Calculated properties

[harmonic transition-state theory on RPBE//rev-vdW-DF2] elementary step CH3C(C)CC(CH2)CH2* + * → CH3C(C)CC(CH)CH2* + H* on Ru(10-15): log10 of the forward rate constant in s⁻¹ (200 °C) = 7.1, log10 of the forward rate constant in s⁻¹ (300 °C) = 8.1, log10 of the forward rate constant in s⁻¹ (400 °C) = 8.9, log10 of the backward rate constant in s⁻¹ (300 °C, per site at unit coverages) = 7.0
[harmonic transition-state theory on r2SCAN+rVV10//rev-vdW-DF2] the reaction NH3* → NH2* + H* on Mo(110) (remark: the same calculation in rev-vdW-DF2 missed its lab check on barriers): log10 of the forward rate constant in s⁻¹ (200 °C) = 5.7, log10 of the forward rate constant in s⁻¹ (300 °C) = 6.8, log10 of the forward rate constant in s⁻¹ (400 °C) = 7.6, log10 of the backward rate constant in s⁻¹ (300 °C, per site at unit coverages) = -1.3, log10 of the reaction probability per collision from the gas (300 °C) = 0.0